Simulation summary

DFT (PBEsol) gives monoclinic CoPt$_{2}$PdGe$_{4}$ (cobalt platinum palladium germanide) (#6) a unit-cell parameter a of 5.547 angstrom, a lattice constant b of 3.607 angstrom, a cell parameter along the c axis of 6.070 angstrom, a crystal density of 11.57 g/cm^3, an average distance from each atom to its closest neighbor of 2.427 angstrom and an angle β between the conventional lattice vectors a and c of 90.19 deg.
r2SCAN+rVV10 gives orthorhombic CdHg$_{4}$SeTe$_{4}$ (#44) an E$_{form}$ of -0.25 eV atom⁻¹.
HSE06 hybrid DFT gives tetragonal WCo$_{2}$Zn intermetallic (#123) an E$_{form}$ of 0.39 eV atom⁻¹.
TASK predicts that LaAlSiO5 (C2/c) has a median optical transition energy of 13.36 eV.
DFT (PBEsol) predicts that Lu3O (P63/mcm) (remark: without LO-TO splitting) has a highest optical phonon frequency at Γ of 470 1/cm.
DFT-LDA predicts that GaBN2 (P-6m2) has a volume per atom of 12.2 A^3/atom.
rVV10 predicts that tetragonal Sn$_{2}$ZnS$_{3}$ (tin zinc sulfide) (#139) has a theoretical E$_{gap}$ of 0.00 eV.
PET-OMat-S (machine-learned potential) gives rhombohedral LiCoC$_{2}$O$_{6}$ (#148) a single-crystal elastic constant C44 of 27.18 GPa, a Poisson's ratio (Hill) of 0.196, a polycrystalline longitudinal sound velocity of 6.673 km s⁻¹, a transverse elastic wave velocity in the polycrystal of 4.102 km s⁻¹ and a Debye temperature from elastic wave velocities of 651.4 K.
DFT (PBEsol) gives PbGe2Se3 (P21/m) a Ge-site bond length averaged over the 6 nearest neighbours of 2.812 angstrom.
DFT (PBEsol) predicts that orthorhombic ScPb$_{2}$NbO$_{6}$ (scandium lead niobium oxide) (#38) (remark: doubtful) has a m$_{e}$* of 1.01 m0.
B3LYP predicts that orthorhombic CsPbI$_{3}$ (cesium lead iodide) (#63) (+0.8% biaxial strain in the (001) plane) has a theoretical minimum vertical band gap of 3.541 eV and a median optical transition energy of 5.967 eV.
DFT (PBEsol) gives rhombohedral Fe$_{3}$Zn intermetallic (#166) (spins alternating (11-20) planes) a near-Fermi-level density of states (DOS, window half-width ≈ 0.4 eV) of 1.163 states/eV per atom, a max. atomic spin moment m$_{s}$ of 1.432 μB and an E − E$_{FM}$ (reference started ferromagnetic) of -13.16 meV per Fe atom.
DFT (PBEsol) gives SSe2TeZn4 (Cm, no. 8) (-2.4% uniaxial strain along [010]) a volume per atom of 22.6 A^3/atom.
PBEsol+DMFT predicts that Ru2RhNi2Ga5 (R-3m) (+0.5% uniaxial strain along [0001]) has a maximum long-time d-shell magnetic moment in the paramagnetic phase of 0.076 μB, a largest instantaneous d-shell magnetic moment of 1.433 μB and a ratio of the quasiparticle effective mass to the band mass of 1.196.
r2SCAN meta-GGA predicts that orthorhombic CuPt$_{2}$AgAl$_{4}$ intermetallic (#65) (on the lattice of CuPt2NiAl4) has a near-Fermi-level density of states (DOS, window half-width ≈ 0.2 eV) of 0.214 states/eV per atom.
PET-OMAD-S+D3(BJ) (machine-learned potential) predicts that rhombohedral Rh$_{8}$Al$_{5}$Ga$_{3}$ intermetallic (#146) has a lowest zone-center optical phonon frequency (negative if imaginary) of 111.8 1/cm.
HSE06 hybrid DFT predicts that monoclinic Ir$_{2}$I$_{5}$Br (#8) has a theoretical E$_{gap}$ of 2.26 eV.
r2SCAN meta-GGA predicts that Cu6GeWSe8 (F-43m) has an E$_{form}$ of -0.36 eV atom⁻¹.
r2SCAN+rVV10 predicts that HfSnSe2Te2 (Cm) (on the lattice of HfTiSe2Te2) has a theoretical E$_{gap}$ of 0.00 eV.
HSE06 hybrid DFT predicts that monoclinic SbGaO$_{3}$ (#8) has a theoretical E$_{gap}$ of 3.85 eV.
DFT (PBEsol) predicts that trigonal Eu$_{2}$ZnH$_{6}$ (europium zinc hydride) (#164) has a near-Fermi-level density of states (DOS, window half-width ≈ 0.2 eV) of 0.095 states/eV per atom, a spin polarization near the Fermi level of 82.90 %, a shear modulus (VRH average) of 47.75 GPa, an E$_{Hill}$ of 114.7 GPa, a single-crystal elastic constant C11 of 132.5 GPa and a single-crystal elastic constant C12 of 27.45 GPa.
WC gives tetragonal Hf$_{3}$Ga$_{2}$ intermetallic (#127) (+3% biaxial strain in the (001) plane) a near-Fermi-level density of states (DOS, window half-width ≈ 0.2 eV) of 0.936 states/eV per atom.
r2SCAN+D3(BJ) predicts that AtBr2Cl (Cmc21) has a volume per atom of 34.2 A^3/atom.
r2SCAN+SOC gives cubic FePt intermetallic (#221) (remark: not the ground state) a theoretical E$_{gap}$ of 0.00 eV. In experiments on FePt (P4/mmm), the band gap is 0 eV (metallic, no gap).